Calculated properties

orthorhombic LaThTaO6 [Cmc21]
functional: r²SCAN
cell volume per atom: 14.2 Å³/atom

anhydrite-type NaClO4
functional: r²SCAN
calculated minimum direct energy gap: 6.98 eV